Relaxed structures from a DFT study of these cases:
- an N vacancy with added H and F near the interface of Al2O3 on GaN(0001)
- an N vacancy near the interface of Al2O3 on GaN(0001)

They can include metastable forms and reference structures, such as a clean host or a free molecule. Learned potentials proposed many of the starting structures, and made any amorphous part.

A periodic cell (Al52FGa75H5N74O79, charge +2, net moment 1 μB), relaxed in r2SCAN:
286
Lattice="11.4785 0 0 -0.4415 11.47 0 -0.3313 -0.3754 23.6772" pbc="T T T"
N 7.857 5.492 0.037
N 0.796 10.086 0.042
N 8.736 2.453 0.113
N 2.523 4.002 0.087
N 10.953 4.781 0.135
N 6.537 0.168 0.236
N 0.335 1.684 0.193
N 4.75 6.261 0.167
N 6.961 8.551 0.155
N 3.905 9.36 0.197
N 1.683 7.057 0.26
N 10.046 7.83 0.294
N 9.156 10.888 0.289
Ga 5.16 1.482 0.674
Ga 2.156 2.189 0.701
Ga 7.352 3.734 0.675
Ga 4.314 4.462 0.746
Ga 2.546 10.624 0.746
Ga 10.47 3 0.769
Ga 1.224 5.238 0.807
Ga 9.57 6.001 0.799
Ga 6.555 6.747 0.771
Ga 3.481 7.567 0.819
Ga 0.342 8.354 0.834
Ga 5.669 9.825 0.83
Ga 10.965 11.334 0.799
Ga 8.296 0.728 0.852
Ga 8.682 9.082 0.883
N 5.179 1.436 2.67
N 2.105 2.192 2.675
N 10.491 2.961 2.724
N 7.388 3.723 2.681
N 4.304 4.483 2.714
N 6.524 6.782 2.736
N 2.536 10.616 2.713
N 10.944 11.369 2.744
N 8.279 0.685 2.782
N 1.22 5.255 2.756
N 9.599 6.008 2.752
N 3.43 7.555 2.764
N 0.346 8.323 2.777
N 8.712 9.087 2.809
N 5.643 9.849 2.769
Ga 3.428 0.929 3.339
Ga 5.634 3.207 3.332
Ga 2.548 3.962 3.346
Ga 4.759 6.263 3.349
Ga 6.5 0.18 3.367
Ga 0.345 1.69 3.353
Ga 8.714 2.475 3.369
Ga 10.924 4.739 3.369
Ga 7.829 5.49 3.36
Ga 1.665 7.037 3.388
Ga 10.042 7.795 3.375
Ga 6.947 8.562 3.405
Ga 3.865 9.354 3.364
Ga 0.789 10.111 3.39
Ga 9.169 10.878 3.395
N 6.502 0.171 5.325
N 3.415 0.921 5.309
N 0.334 1.682 5.32
N 8.718 2.454 5.335
N 5.63 3.212 5.304
N 2.538 3.959 5.315
N 10.912 4.731 5.331
N 7.832 5.504 5.322
N 4.752 6.275 5.315
N 10.033 7.795 5.333
N 3.857 9.35 5.328
N 0.772 10.104 5.341
N 1.648 7.028 5.364
N 6.949 8.578 5.357
N 9.166 10.869 5.352
Ga 4.308 4.487 5.922
Ga 1.2 5.211 5.922
Ga 3.44 7.561 5.912
Ga 0.303 8.329 5.932
Ga 11.37 -0.094 5.981
Ga 8.268 0.666 5.965
Ga 5.175 1.435 5.95
Ga 2.093 2.179 5.963
Ga 10.485 2.943 5.964
Ga 7.39 3.725 5.954
Ga 9.591 6.013 5.958
Ga 6.52 6.786 5.952
Ga 8.724 9.082 5.973
Ga 5.625 9.865 5.963
Ga 2.533 10.618 5.967
N -0.097 -0.118 7.947
N 8.263 0.647 7.931
N 5.157 1.438 7.91
N 2.082 2.179 7.94
N 10.492 2.928 7.934
N 7.392 3.726 7.918
N 4.302 4.507 7.884
N 1.183 5.205 7.92
N 9.587 6.01 7.924
N 6.519 6.806 7.91
N 3.409 7.564 7.904
N 0.303 8.31 7.912
N 8.744 9.074 7.935
N 5.614 9.874 7.924
N 2.516 10.612 7.931
Ga 1.628 7.016 8.243
Ga 8.712 2.428 8.534
Ga 5.615 3.216 8.514
Ga 2.562 3.958 8.507
Ga 4.754 6.293 8.495
Ga 6.958 8.608 8.525
Ga 3.851 9.361 8.54
Ga 6.485 0.195 8.585
Ga 3.412 0.914 8.58
Ga 0.324 1.648 8.601
Ga 10.863 4.718 8.555
Ga 7.82 5.516 8.557
Ga 10.035 7.774 8.589
Ga 0.772 10.068 8.588
Ga 9.17 10.863 8.578
F 1.182 6.816 10.296
N 4.762 6.348 10.436
N 8.704 2.423 10.477
N 5.596 3.246 10.458
N 2.592 3.974 10.482
N 10.805 4.685 10.549
N 7.792 5.519 10.531
N 6.966 8.661 10.467
N 3.868 9.394 10.489
N 9.195 10.872 10.534
N 6.445 0.266 10.564
N 3.383 0.907 10.556
N 0.319 1.613 10.603
N 10.031 7.744 10.559
N 0.794 9.991 10.565
Ga 7.376 3.701 11.038
Ga 1.117 4.984 11.029
Ga 10.427 2.868 11.143
Ga 4.365 4.578 11.071
Ga 6.515 6.863 11.095
Ga 3.51 7.627 11.113
Ga 8.73 9.109 11.117
Ga 5.639 9.927 11.103
Ga 8.257 0.657 11.198
Ga 5.088 1.543 11.225
Ga 2.092 2.177 11.161
Ga 2.528 10.59 11.21
Ga 9.507 5.999 11.293
Ga -0.537 11.269 11.292
Ga 0.179 8.359 11.364
H 8.336 0.595 12.731
O 1.123 5.017 12.844
O 7.336 3.316 12.867
O 4.908 4.863 12.857
O 6.603 7.368 12.866
O 9.097 8.938 12.938
O 5.335 9.928 12.92
O 4.609 2.128 13.04
O 1.829 2.436 12.98
O 3.88 7.497 13.047
O 10.419 2.972 13.079
O -0.226 10.656 13.069
O 2.576 10.748 13.096
O 9.063 6.104 13.154
O 0.271 7.819 13.169
H 3.152 7.961 13.496
Al 5.686 3.399 13.724
Al 8.18 7.64 13.701
Al 0.546 3.532 13.811
Al 8.765 2.879 13.878
Al 5.419 8.35 13.918
Al 0.83 6.336 13.98
Al 4.162 10.822 13.993
Al 10.563 9.205 14.134
Al 4.093 5.784 14.159
Al 3.013 2.406 14.344
Al 1.144 11.139 14.298
O 8.659 1.328 14.762
O -0.265 5.172 14.848
O 2.435 6.246 14.78
O 7.005 8.601 14.894
O 5.568 0.456 14.965
O 4.114 3.948 14.953
Al 9.357 5.705 14.953
O 4.264 9.355 15.015
O 3.112 0.747 15.141
O 0.435 0.79 15.133
O 5.135 6.814 15.118
O 9.687 7.624 15.106
O 6.593 2.991 15.241
O 8.958 3.991 15.176
O 0.72 9.622 15.228
O 9.453 10.258 15.232
O 1.497 3.11 15.296
Al 10.166 0.517 15.383
Al 7.037 1.165 15.589
O 7.558 5.937 15.645
Al 7.99 9.634 15.986
Al 6.547 7.294 16.205
Al 7.46 4.216 16.302
Al 4.525 0.849 16.478
Al 2.402 6.534 16.545
Al 0.709 2.003 16.595
O 7.262 11.085 16.566
Al 4.356 4.042 16.742
Al -0.136 5.093 16.667
Al 4.091 9.16 16.73
O 10.384 1.49 16.817
O 0.708 6.586 16.847
O 9.734 5.811 16.939
O 2.595 8.244 16.862
Al 0.974 9.107 16.902
Al 9.657 7.599 17.062
O 7.997 8.249 17.104
O 6.163 1.435 17.191
O 3.844 2.413 17.187
O 5.939 4.573 17.385
O 3.213 5.255 17.429
O 5.353 8.055 17.384
O 10.759 8.94 17.435
O 0.105 3.577 17.476
O 3.993 10.779 17.455
O 8.52 3.815 17.767
Al 9.569 2.45 18.016
Al 7.155 0.369 18.085
O 1.583 1.392 18.074
O 1.558 9.867 18.474
O 8.517 1.185 18.741
Al 9.067 5.352 18.704
Al 3.295 2.32 18.895
O 9.712 7.207 18.98
Al 5.079 7.684 19.104
Al 10.291 9.347 19.123
Al 1.557 -0.005 19.203
Al 5.895 4.645 19.233
O 2.153 3.676 19.34
O 5.918 10.803 19.259
O -0.612 11.057 19.299
Al 0.333 3.487 19.376
O 10.736 4.97 19.399
Al 2.93 5.326 19.398
O 4.647 6.017 19.437
O 1.675 6.653 19.44
O 3.752 8.833 19.408
O 8.694 10.135 19.361
Al 4.105 10.674 19.382
O 10.588 2.214 19.475
O 3.413 0.624 19.59
O 4.801 3.265 19.637
Al 9.879 0.523 19.69
O 7.549 5.207 19.709
Al 1.947 8.459 19.653
Al -0.191 6.672 19.819
O 6.517 8.102 19.95
Al 7.127 9.697 19.881
O 0.115 8.51 20.073
O 1.593 -0.275 21.134
O 6.734 2.088 21.329
O 0.542 3.637 21.302
O 3.039 5.14 21.308
O 3.979 10.628 21.329
O 9.334 0.641 21.415
Al 5.234 2.929 21.545
O 5.804 4.766 21.508
O 10.777 6.309 21.548
O 2.043 8.653 21.47
O 3.416 2.29 21.572
O 8.971 3.855 21.58
O 7.248 9.767 21.648
Al 3.17 0.468 21.689
Al 7.608 5.13 21.655
O 8.025 6.921 21.732
O 4.83 7.647 21.735
O 10.034 9.268 21.742
Al 0.483 9.6 21.773
Al 8.344 2.136 21.903
Al 2.238 3.64 21.874
Al 10.613 4.513 21.936
Al 6.638 8.074 21.896
Al 4.48 5.897 21.982
Al 3.666 9.008 22.022
Al 9.633 7.527 22.145
Al 8.773 10.486 22.148
H -0.019 1.287 22.849
H 6.243 -0.237 22.892
H 1.35 6.705 22.916
N 3.092 0.507 23.659
N 5.263 2.861 23.651

A periodic cell (Al52FGa75H5N74O79, charge +1), relaxed in r2SCAN:
286
Lattice="11.4785 0 0 -0.4415 11.47 0 -0.3313 -0.3754 23.6772" pbc="T T T"
N 7.853 5.496 0.042
N 0.791 10.086 0.046
N 8.732 2.456 0.116
N 2.521 4.006 0.077
N 10.947 4.784 0.129
N 6.533 0.171 0.237
N 0.33 1.686 0.188
N 4.745 6.265 0.177
N 6.958 8.554 0.158
N 3.901 9.362 0.196
N 1.678 7.061 0.26
N 10.039 7.834 0.304
N 9.149 10.892 0.291
Ga 5.155 1.483 0.672
Ga 2.152 2.193 0.692
Ga 7.348 3.738 0.678
Ga 4.309 4.465 0.746
Ga 2.542 10.627 0.744
Ga 10.468 3.004 0.766
Ga 1.219 5.24 0.799
Ga 9.566 6.003 0.801
Ga 6.552 6.75 0.776
Ga 3.476 7.571 0.821
Ga 0.337 8.356 0.838
Ga 5.665 9.828 0.83
Ga 10.961 11.337 0.798
Ga 8.292 0.731 0.855
Ga 8.676 9.088 0.889
N 5.179 1.441 2.667
N 2.103 2.194 2.666
N 10.49 2.964 2.718
N 7.387 3.729 2.681
N 4.304 4.487 2.71
N 1.218 5.258 2.749
N 6.524 6.787 2.738
N 2.535 10.621 2.709
N 10.943 11.373 2.741
N 8.278 0.689 2.784
N 9.596 6.014 2.751
N 3.429 7.56 2.764
N 0.345 8.328 2.778
N 8.711 9.091 2.813
N 5.643 9.853 2.769
Ga 3.426 0.934 3.337
Ga 5.633 3.212 3.333
Ga 2.547 3.964 3.339
Ga 4.759 6.267 3.35
Ga 6.499 0.184 3.369
Ga 0.344 1.695 3.351
Ga 8.714 2.481 3.369
Ga 10.92 4.743 3.366
Ga 7.828 5.497 3.366
Ga 1.664 7.04 3.388
Ga 10.041 7.8 3.379
Ga 6.947 8.566 3.413
Ga 3.864 9.359 3.365
Ga 0.789 10.116 3.391
Ga 9.169 10.882 3.4
N 6.506 0.177 5.323
N 3.417 0.927 5.302
N 0.335 1.687 5.314
N 8.719 2.461 5.33
N 5.633 3.222 5.301
N 2.544 3.959 5.298
N 10.905 4.734 5.321
N 7.833 5.515 5.326
N 4.755 6.282 5.31
N 10.037 7.801 5.333
N 3.861 9.357 5.322
N 0.775 10.111 5.338
N 1.65 7.031 5.357
N 6.954 8.581 5.363
N 9.171 10.872 5.354
Ga 5.177 1.445 5.948
Ga 4.307 4.497 5.923
Ga 1.198 5.204 5.903
Ga 3.444 7.568 5.912
Ga 0.308 8.336 5.937
Ga 11.375 -0.087 5.988
Ga 8.274 0.673 5.964
Ga 2.094 2.184 5.961
Ga 10.486 2.947 5.966
Ga 7.394 3.734 5.958
Ga 9.594 6.022 5.966
Ga 6.517 6.791 5.967
Ga 8.731 9.085 5.987
Ga 5.628 9.869 5.965
Ga 2.537 10.624 5.968
N -0.088 -0.109 7.948
N 8.278 0.656 7.922
N 5.164 1.455 7.9
N 2.082 2.182 7.929
N 10.492 2.929 7.931
N 7.4 3.742 7.915
N 4.299 4.523 7.879
N 1.18 5.184 7.87
N 9.592 6.027 7.93
N 6.511 6.813 7.923
N 3.412 7.574 7.89
N 0.321 8.318 7.908
N 8.76 9.076 7.948
N 5.623 9.878 7.917
N 2.525 10.621 7.923
Ga 1.636 6.997 8.208
Ga 8.713 2.439 8.541
Ga 5.619 3.239 8.511
Ga 2.561 3.96 8.505
Ga 10.865 4.722 8.546
Ga 4.738 6.309 8.522
Ga 6.969 8.615 8.536
Ga 3.857 9.367 8.543
Ga 6.496 0.206 8.563
Ga 3.416 0.925 8.574
Ga 0.33 1.657 8.615
Ga 7.823 5.532 8.573
Ga 10.068 7.785 8.62
Ga 0.784 10.079 8.601
Ga 9.181 10.872 8.587
F 1.353 6.658 10.124
N 5.603 3.286 10.442
N 6.474 0.285 10.516
N 3.397 0.934 10.533
N 8.701 2.443 10.48
N 2.593 3.965 10.478
N 10.791 4.693 10.533
N 7.793 5.554 10.543
N 4.694 6.382 10.461
N 6.99 8.673 10.474
N 3.886 9.437 10.479
N 9.208 10.885 10.539
N 0.326 1.637 10.62
N 10.13 7.761 10.594
N 0.804 10.045 10.565
Ga 1.106 4.96 11.003
Ga 7.374 3.729 11.058
Ga 4.354 4.588 11.093
Ga 6.492 6.886 11.117
Ga 8.774 9.111 11.13
Ga 5.662 9.965 11.086
Ga 8.264 0.671 11.194
Ga 5.126 1.551 11.186
Ga 2.113 2.185 11.187
Ga 10.42 2.883 11.158
Ga 2.543 10.634 11.212
Ga 9.523 6.028 11.31
Ga 3.575 7.745 11.261
Ga -0.525 11.287 11.304
Ga 0.306 8.392 11.443
H 1.992 7.883 11.697
H 8.316 0.605 12.726
O 1.077 5.082 12.81
O 7.312 3.354 12.876
O 4.813 4.808 12.917
O 6.644 7.391 12.878
O 5.372 10.03 12.901
O 4.713 1.998 12.961
O 1.835 2.495 13.004
O 4.048 7.551 12.999
O 9.089 8.977 12.957
O 10.395 3.009 13.088
O -0.218 10.669 13.086
O 2.574 10.812 13.094
O 9.073 6.122 13.169
O 0.16 7.849 13.268
Al 8.193 7.668 13.715
Al 5.616 3.328 13.761
Al 0.517 3.601 13.81
Al 8.722 2.912 13.906
Al 5.394 8.432 13.874
Al 4.118 6.078 13.968
Al 0.857 6.389 13.986
Al 4.176 10.905 13.968
Al 10.564 9.214 14.149
Al 1.152 11.125 14.333
Al 2.912 2.395 14.447
O 2.48 6.196 14.726
O 8.665 1.334 14.76
O -0.245 5.204 14.846
O 6.997 8.628 14.898
O 5.55 0.514 15.004
O 4.147 3.623 14.993
Al 9.372 5.73 14.962
O 4.322 9.453 15.015
O 9.634 7.636 15.136
O 3.077 0.737 15.185
O 0.439 0.786 15.171
O 6.674 2.992 15.229
O 8.982 4.023 15.198
O 5.119 6.833 15.17
O 1.425 3.131 15.321
O 0.714 9.614 15.256
O 9.455 10.275 15.258
Al 10.168 0.536 15.387
Al 7.041 1.187 15.605
O 7.57 5.959 15.71
Al 7.978 9.659 15.986
Al 6.534 7.328 16.198
Al 7.463 4.232 16.307
Al 4.514 0.866 16.506
Al 2.503 6.538 16.469
Al 0.68 2.022 16.628
O 7.249 11.107 16.577
Al 4.339 3.979 16.729
Al -0.075 5.141 16.657
Al 4.12 9.199 16.703
O 10.361 1.541 16.817
O 0.784 6.655 16.753
O 2.66 8.242 16.844
Al 0.981 8.996 16.892
O 9.793 5.834 16.971
Al 9.613 7.612 17.066
O 7.978 8.293 17.13
O 6.162 1.468 17.215
O 3.817 2.381 17.279
O 5.919 4.529 17.377
O 3.204 5.223 17.406
O 5.365 8.098 17.4
O 0.137 3.635 17.507
O 10.758 8.904 17.452
O 3.998 10.793 17.485
O 8.516 3.84 17.781
Al 9.532 2.457 18.036
Al 7.134 0.378 18.097
O 1.535 1.4 18.114
O 1.547 9.828 18.468
Al 9.069 5.362 18.718
O 8.502 1.182 18.758
Al 3.302 2.321 18.972
O 9.686 7.207 19.016
Al 5.072 7.689 19.099
Al 10.286 9.339 19.125
Al 1.549 -0.029 19.189
Al 5.888 4.641 19.209
O 5.915 10.804 19.277
O -0.621 11.049 19.297
Al 0.328 3.486 19.382
O 2.155 3.681 19.382
Al 2.919 5.334 19.379
O 4.639 6.016 19.416
O 1.648 6.649 19.428
O 3.745 8.825 19.446
O 8.693 10.135 19.379
Al 4.101 10.665 19.391
O 10.569 2.221 19.478
O 10.714 4.966 19.462
O 3.394 0.604 19.612
Al 9.875 0.52 19.693
O 4.814 3.265 19.673
O 7.533 5.21 19.713
Al 1.937 8.453 19.662
Al -0.211 6.677 19.847
Al 7.123 9.691 19.88
O 6.507 8.098 19.96
O 0.102 8.51 20.095
O 1.581 -0.291 21.136
O 6.73 2.082 21.343
O 0.531 3.623 21.314
O 3.031 5.159 21.308
O 3.977 10.626 21.342
O 9.333 0.643 21.42
O 5.797 4.774 21.532
O 2.034 8.638 21.482
O 3.405 2.289 21.56
Al 5.237 2.936 21.555
O 8.957 3.858 21.585
O 10.779 6.321 21.578
Al 3.158 0.46 21.682
Al 7.596 5.133 21.656
O 8.019 6.921 21.739
O 4.827 7.642 21.747
O 7.241 9.766 21.651
O 10.024 9.269 21.757
Al 0.473 9.59 21.777
Al 8.341 2.137 21.907
Al 2.233 3.649 21.858
Al 10.604 4.516 21.922
Al 6.631 8.073 21.899
Al 4.472 5.899 21.993
Al 3.66 9.002 22.017
Al 8.764 10.487 22.149
Al 9.622 7.532 22.157
H -0.026 1.288 22.844
H 6.239 -0.235 22.893
H 1.346 6.714 22.917
N 3.087 0.51 23.654
N 5.258 2.863 23.651

A periodic cell (Al52FGa75H5N74O79, charge -1), relaxed in r2SCAN:
286
Lattice="11.4785 0 0 -0.4415 11.47 0 -0.3313 -0.3754 23.6772" pbc="T T T"
N 7.849 5.491 0.036
N 0.79 10.08 0.039
N 8.728 2.449 0.11
N 2.521 4.002 0.055
N 10.941 4.779 0.11
N 6.527 0.162 0.229
N 0.326 1.679 0.18
N 4.739 6.259 0.17
N 1.674 7.056 0.248
N 6.952 8.549 0.151
N 3.895 9.357 0.182
N 10.03 7.829 0.303
N 9.142 10.887 0.281
Ga 5.147 1.477 0.665
Ga 2.15 2.192 0.682
Ga 7.343 3.732 0.672
Ga 4.301 4.461 0.742
Ga 2.538 10.618 0.744
Ga 8.286 0.724 0.849
Ga 10.466 3.002 0.758
Ga 1.215 5.232 0.784
Ga 9.565 5.996 0.797
Ga 6.545 6.744 0.774
Ga 3.47 7.566 0.816
Ga 0.332 8.35 0.832
Ga 5.655 9.818 0.828
Ga 10.958 11.327 0.793
Ga 8.671 9.081 0.887
N 5.172 1.433 2.656
N 2.1 2.189 2.654
N 10.486 2.958 2.706
N 7.38 3.722 2.668
N 4.296 4.484 2.703
N 1.213 5.25 2.728
N 9.593 6.006 2.746
N 6.513 6.779 2.733
N 2.529 10.607 2.709
N 10.943 11.359 2.734
N 8.272 0.68 2.775
N 3.422 7.551 2.75
N 0.341 8.318 2.764
N 8.708 9.081 2.808
N 5.632 9.842 2.765
Ga 3.418 0.923 3.334
Ga 0.342 1.685 3.344
Ga 5.625 3.208 3.329
Ga 2.539 3.962 3.344
Ga 6.49 0.174 3.367
Ga 8.709 2.476 3.362
Ga 10.922 4.737 3.37
Ga 7.822 5.49 3.362
Ga 4.745 6.265 3.365
Ga 1.659 7.03 3.388
Ga 10.047 7.792 3.39
Ga 6.943 8.557 3.412
Ga 3.853 9.338 3.382
Ga 0.784 10.096 3.406
Ga 9.167 10.873 3.395
N 6.497 0.166 5.315
N 3.409 0.914 5.29
N 0.331 1.671 5.297
N 8.713 2.457 5.313
N 5.625 3.217 5.287
N 2.533 3.959 5.295
N 10.908 4.728 5.314
N 7.822 5.505 5.312
N 4.734 6.284 5.319
N 1.644 7.017 5.327
N 10.051 7.792 5.338
N 3.846 9.325 5.334
N 0.77 10.078 5.35
N 9.171 10.862 5.338
N 6.953 8.571 5.352
Ga 8.276 0.665 5.95
Ga 5.166 1.441 5.941
Ga 4.297 4.493 5.933
Ga 1.2 5.227 5.948
Ga 2.087 2.18 5.957
Ga 10.487 2.939 5.958
Ga 7.385 3.726 5.958
Ga 9.587 6.011 5.962
Ga 6.505 6.782 5.968
Ga 3.39 7.539 5.993
Ga 0.337 8.285 6.008
Ga 8.736 9.073 5.981
Ga 5.615 9.849 5.962
Ga 2.531 10.608 5.977
Ga 10.936 11.365 5.987
N -0.087 -0.123 7.936
N 8.286 0.65 7.893
N 5.154 1.454 7.882
N 2.078 2.166 7.908
N 10.486 2.907 7.906
N 7.389 3.731 7.908
N 4.296 4.519 7.875
N 1.17 5.176 7.872
N 9.576 6.013 7.907
N 6.512 6.806 7.911
N 8.758 9.071 7.93
N 5.611 9.863 7.905
N 2.523 10.605 7.923
N 3.351 7.538 7.953
N 0.345 8.263 7.961
Ga 6.5 0.204 8.511
Ga 8.712 2.435 8.536
Ga 5.603 3.24 8.524
Ga 2.546 3.952 8.512
Ga 10.864 4.707 8.531
Ga 4.732 6.313 8.537
Ga 6.969 8.609 8.522
Ga 3.405 0.914 8.57
Ga 0.329 1.647 8.611
Ga 7.82 5.522 8.576
Ga 10.062 7.768 8.606
Ga 3.838 9.329 8.555
Ga 0.777 10.05 8.6
Ga 9.183 10.863 8.58
Ga 1.593 6.91 8.708
N 6.51 0.31 10.436
N 2.57 3.976 10.449
N 3.387 0.942 10.521
N 8.718 2.455 10.467
N 5.59 3.29 10.454
N 10.809 4.707 10.472
N 7.803 5.544 10.546
N 4.773 6.401 10.459
N 7.003 8.695 10.455
N 3.898 9.44 10.487
N 9.216 10.885 10.528
N 0.327 1.633 10.611
N 10.102 7.751 10.571
N 0.793 10.041 10.555
Ga 1.189 5.307 10.856
Ga 5.672 10.011 11.007
Ga 5.143 1.527 11.123
Ga 10.455 2.932 11.126
Ga 7.368 3.721 11.066
Ga 4.319 4.622 11.123
Ga 6.532 6.9 11.109
Ga 8.785 9.113 11.127
Ga 8.282 0.687 11.174
Ga 2.1 2.243 11.157
Ga 2.531 10.631 11.203
Ga 9.557 5.994 11.283
Ga 3.627 7.726 11.323
Ga 0.362 8.295 11.323
Ga -0.517 11.284 11.3
H 2.028 8.019 11.639
F 2.922 5.912 12.217
H 8.322 0.595 12.705
O 0.738 5.031 12.687
O 5.436 10.293 12.825
O 7.329 3.27 12.869
O 4.96 4.747 12.949
O 6.677 7.486 12.861
O 4.869 1.732 12.966
O 1.861 2.519 13
O 9.066 8.989 12.965
O 10.376 2.941 13.079
O 4.209 7.727 13.078
O -0.248 10.711 13.105
O 2.554 10.852 13.074
O 9.073 6.104 13.159
O 0.129 7.844 13.185
Al 0.476 3.596 13.736
Al 8.215 7.643 13.717
Al 5.477 8.76 13.739
Al 5.626 3.227 13.753
Al 4.034 6.098 13.79
Al 0.808 6.349 13.85
Al 8.735 2.887 13.902
Al 4.178 11.235 13.879
Al 10.566 9.216 14.105
Al 1.151 11.069 14.332
Al 2.799 2.384 14.516
O 2.398 6.167 14.603
O 8.685 1.329 14.794
O -0.24 5.258 14.882
Al 9.413 5.721 14.95
O 6.896 8.578 14.941
O 4.405 9.637 14.939
O 4.128 3.484 14.961
O 5.596 0.587 15.096
O 9.58 7.624 15.124
O 0.474 0.73 15.246
O 3.12 0.727 15.159
O 6.681 2.999 15.247
O 8.968 4.035 15.179
O 0.687 9.537 15.216
O 1.337 3.128 15.303
O 9.417 10.255 15.267
Al 10.188 0.51 15.406
O 4.755 6.485 15.438
Al 7.087 1.223 15.668
O 7.517 5.97 15.702
Al 7.932 9.631 16.008
Al 6.327 7.216 16.125
Al 7.462 4.246 16.293
Al 2.792 6.583 16.278
Al 4.559 0.927 16.537
Al 0.658 2.053 16.647
Al 4.163 9.316 16.607
O 7.246 11.104 16.611
Al 4.344 4.026 16.658
Al 0.048 5.255 16.66
O 0.946 6.772 16.726
O 2.768 8.296 16.717
O 10.357 1.59 16.809
Al 0.997 8.76 16.806
O 9.853 5.857 16.979
Al 9.559 7.617 17.052
O 7.967 8.323 17.178
O 6.211 1.519 17.289
O 3.835 2.423 17.282
O 5.921 4.53 17.374
O 3.164 5.208 17.382
O 5.353 8.15 17.355
O 10.767 8.844 17.428
O 0.2 3.718 17.52
O 4.031 10.844 17.503
O 8.526 3.863 17.771
Al 9.513 2.468 18.044
Al 7.144 0.374 18.131
O 1.554 1.416 18.103
O 1.546 9.764 18.426
Al 9.078 5.375 18.719
O 8.521 1.177 18.777
Al 3.308 2.328 18.966
O 9.665 7.189 19.045
Al 5.062 7.701 19.047
Al 1.58 -0.063 19.118
Al 10.321 9.352 19.068
Al 5.881 4.638 19.192
O -0.599 11.063 19.231
Al 2.904 5.347 19.314
O 5.937 10.777 19.294
Al 0.337 3.505 19.374
O 2.167 3.68 19.409
O 4.631 6.024 19.372
O 1.621 6.646 19.434
O 8.732 10.133 19.402
Al 4.117 10.658 19.391
O 10.586 2.231 19.459
O 10.694 4.958 19.516
O 3.746 8.824 19.459
O 3.397 0.595 19.598
Al 1.929 8.45 19.648
Al 9.907 0.521 19.69
O 4.826 3.257 19.684
O 7.528 5.197 19.712
Al 7.157 9.644 19.847
Al -0.229 6.685 19.863
O 6.494 8.073 19.94
O 0.087 8.521 20.098
O 1.577 -0.309 21.111
O 6.731 2.069 21.345
O 0.53 3.615 21.313
O 3.031 5.17 21.29
O 3.975 10.625 21.341
O 9.353 0.643 21.418
Al 5.237 2.931 21.546
O 5.791 4.775 21.53
O 2.028 8.627 21.474
O 3.404 2.278 21.551
O 8.95 3.849 21.581
Al 7.59 5.128 21.645
O 10.784 6.332 21.596
O 7.253 9.742 21.626
Al 3.145 0.452 21.667
O 8.015 6.915 21.734
O 4.826 7.637 21.748
Al 2.239 3.653 21.825
O 10.028 9.266 21.779
Al 0.469 9.582 21.767
Al 8.343 2.13 21.904
Al 10.6 4.518 21.895
Al 6.623 8.064 21.889
Al 4.464 5.896 21.988
Al 3.655 8.995 22.001
Al 8.764 10.48 22.137
Al 9.615 7.534 22.157
H -0.031 1.282 22.836
H 6.229 -0.246 22.885
H 1.342 6.712 22.905
N 3.079 0.502 23.644
N 5.253 2.858 23.643
